Calculated properties

formula; space group; case; theory; remark; result; observed
Ga₅P₂N₂As; Cm; -; DFT (LDA); -; calculated bandgap 0.00 eV; -
InGa2AlO6; R3; neutral Li interstitial, 40-atom cell, from the pure elements; PBEsol+D3(BJ); doubtful: it includes the strain energy of another functional's geometry; ΔEf -0.16 eV; -
ThGeTe; I4/mmm; Sn_Ge defect, 25% Sn substitution; DFT (r2SCAN); -; "cell length a 4.269 angstrom; c-axis length 18.46 angstrom; doped-site bond distance d_avg, averaged over the 8 nearest neighbours 3.108 angstrom; relative change in volume per atom 2.160 %"; -
Hg₂SeTe(112̄0) surface; P3m1; 9.1 Å thick film; DFT (r2SCAN); -; calculated Eg^dir 0.947 eV; -
SnPtSe₄; C2/m; -; PBE+D3(BJ); -; "cell length a 12.73 angstrom; unit-cell edge length b 3.812 angstrom; c-axis length 6.580 angstrom; mass density 7.613 g/cm3; ⟨dNN⟩ 2.564 angstrom; angle between the a and c axes of the conventional cell 120.6 degrees"; -
ZrSiC₂; P6₃mc; -; DFT-PBEsol; -; cell volume per atom 13.1 A^3/atom; -
LiFeTiO₄; C2; Ti_Fe (q = 0) defect, 28-site supercell; DFT-PBE; doubtful; "calculated width of the largest electronic gap close to EF 0.839 eV; calculated ε(lowest unoccupied) − ε(highest occupied) 0.000 eV"; -
ScIn₃O₆; R3; Sc_In (q = 0) defect (site 2 of 3), 30-atom supercell, elemental reference states; RPBE; doubtful: it includes the strain energy of another functional's geometry; ΔEf -4.96 eV; -
aluminum nitride (AlN); F4̄3m; Ge_Al defect, 1 in every 27 substituted; DFT (r2SCAN); -; "calculated width of the largest electronic gap close to EF 3.864 eV; calculated ε(lowest unoccupied) − ε(highest occupied) 0.000 eV"; undoped AlN (zincblende, F-43m): band gap = 5.34 eV
Ta₂Mo₂SSe₇; P3m1; V_Mo (q = 0) defect (site 2 of 2), 36-atom supercell, elemental reference states; PBE+D3(BJ); -; ΔEf 5.45 eV; -
BiSbI₃Br₃; -; sheet; HSEsol; doubtful; ionisation energy 7.20 eV; -
Sb₄SeTe₅; P2/m; sheet, layer count 1; RPBE+D3; -; conduction-band effective mass 0.11 m_e; -
TiVI6; P-31m; neutral C interstitial, 24-atom cell; DFT-PBE; -; "density of states within about 0.4 eV of the Fermi energy 0.539 states/eV per atom; spin polarization ratio near the Fermi energy 59.93 %; cell spin magnetic moment 6.609 μ_B; maximum spin magnetic moment on a single atom 2.328 μ_B"; -
AlInO₃(101̄0) surface; P6₃/mmc; 5.6 Å thick film; DFT-PBEsol; -; surface energy per unit area 0.94 J m⁻²; -
black arsenic; -; sheet, layer count 3; r²SCAN+D3(BJ); -; "⟨dNN⟩ 2.470 angstrom; distance between the outermost atomic planes 13.46 angstrom; average interlayer spacing 5.539 angstrom"; -
Ta₂VC₃(0 0 1) surface; Immm; 18.6 Å thick film; MACE-MPA-0 (machine-learned potential); -; surface energy per unit area 2.72 J m⁻²; -
silicon carbide (SiC); C2; Sn_C defect (site 2 of 3), 1 in every 15 substituted; PBE+D3; doubtful: the average over energy may be far from the value at the Fermi level itself, and can even change the other way; density of states within about 0.4 eV of the Fermi energy 0.129 states/eV per atom; -
boron nitride (BN); -; Si_B defect in a sheet, 11.1% Si substitution; DFT (LDA); -; ionisation energy 4.63 eV; -
Si₂CN₄(1 0 0) surface; Aea2; 13.8 Å thick film; PBE0@PBE; -; calculated Eg^dir 5.891 eV; -
Cu2InAlSe4; P-3m1; (11-20) surface, 5.9 Å film; DFT (LDA); doubtful: it includes the strain energy of another functional's geometry; surface energy per unit area 0.40 J m⁻²; -
Sc₄AlN₅; C2/m; -; DFT (r2SCAN); -; conduction-band effective mass 0.30 m_e; -
LuGa3; Pm-3m; -; DFT (r2SCAN); -; average band velocity magnitude at EF 8.304 10⁵ m/s; -
CdZn₂SSe₂(0 1 0) surface; Cm; 8.1 Å thick film; DFT (LDA); -; E_vac − E_CBM 4.41 eV; -
Rh2O3(II)-type indium oxide; -; -; DFT-PBEsol; -; calculated bandgap 0.91 eV; In2O3 (Ia-3): band gap = 2.7 eV (300 K, indirect)
FeB-type titanium monoboride(0 0 1) surface; -; 4.6 Å thick film; DFT (LDA); -; density of states within about 0.2 eV of the Fermi energy 1.062 states/eV per atom; -
ZrTaC₂; P4/mmm; Ti_Ta defect, -1.6% biaxial strain in the (001) plane, 1/8 doping; DFT-PBE; -; density of states within about 0.4 eV of the Fermi energy 0.254 states/eV per atom; -
barium titanate (BaTiO₃); Cmm2; Cl_O defect (6-fold site), +2.4% biaxial strain in the (110) plane, 1/18 doping; DFT (r2SCAN); doubtful: it includes the strain energy of another functional's geometry; substitution energy E_sub 3.11 eV; -
Sn3SiGe4; P3m1; -; DFT-PBEsol; -; "cell length a 4.196 angstrom; c-axis length 13.95 angstrom; mass density 5.266 g/cm3; ⟨dNN⟩ 2.535 angstrom; average nearest-neighbor distance around Ge (CN = 4) 2.533 angstrom"; -
cristobalite-like germanium diselenide(1 1 0) surface; I4̄2d; 10.2 Å thick film; HSE06@PBE; -; calculated bandgap 2.30 eV; bulk GeSe2 (amorphous): optical gap = 2.2 eV (optical absorption)
wurtzite zinc telluride(101̄0) surface; P6₃mc; 3.8 Å thick film; DFT-PBE; -; "⟨dNN⟩ 2.600 angstrom; separation of the film's two opposite outermost atomic planes 1.883 angstrom; shortest interatomic contact 2.600 angstrom"; -
rutile iridium oxide(0 0 1) surface; -; 7.9 Å thick film; DFT-PBEsol; -; density of states within about 0.2 eV of the Fermi energy 0.847 states/eV per atom; -
LuH2; I4/mmm; neutral H vacancy, under -2% of biaxial strain in the (001) plane, 24-atom cell; DFT-PBEsol; -; "avg. 1NN radial relaxation around the defect (+ outward, − inward) 0.001 angstrom; max. displacement of host atoms 0.018 angstrom"; -